DFT results

Calculations on ordered GeSe0.5S0.5 (space group Pmc21, #26) with LDA yield a volume of 20.3 Å³ per atom.
With PBE, we obtain for BaPbZr2O6 (space group Pmm2) a volume of 15.1 Å³ per atom.
With r2SCAN, we obtain for HfGeSi2O8 (space group I-4m2, #119) a calculated band gap of 1.88 eV.
Calculations on SnSi11 (space group C2, #5) with LDA yield a volume of 20.6 Å³ per atom.
Calculations on In2AlP2As (space group P3m1, #156) (under 0.5 GPa pressure) with PBE+D4 yield a calculated band gap of 1.02 eV.
With PBE+U, we obtain for Ba2CrSi2O8 (space group Pba2, #32) a net moment of 0.15 μB per atom.
With TPSS, we obtain for rutile WO2 (space group P42/mnm, #136) a density of states within about 0.2 eV of the Fermi level of 0.296 states/eV per atom.
With PBE+U, we obtain for NaLi2Cr6O12 (space group P-3, #147) an energy of formation of -2.22 eV per atom.